Computed values

* triclinic BaGa2MoS6 (P-1): r²SCAN formation energy -1.18 eV per atom
* Tl2TiO5 (Pnma): HSE formation energy -1.57 eV per atom
* tetragonal SrMn2Co2Al2Sn2 (P4mm): r²SCAN formation energy -0.25 eV per atom
* tetragonal ZnPtS2 (P42/mmc): r²SCAN formation energy -0.67 eV per atom
* Cs2Te (I-42d): r2SCAN+rVV10 formation energy -1.18 eV per atom [experimental value: Cs2Te (Pnma): formation enthalpy -361.42 kJ/mol (solution calorimetry)]
* TiNbMn4 (P63mc), no spin: r²SCAN formation energy 0.08 eV per atom
* cubic CeSc(BH4)6 (Fm-3): r2SCANh formation energy -0.32 eV per atom
* anatase-type SnO2 (I41/amd): r²SCAN formation energy -1.78 eV per atom [experimental value: SnO2 (rutile, P42/mnm): formation enthalpy -138.8 kcal/mol, or -2.006 eV/atom]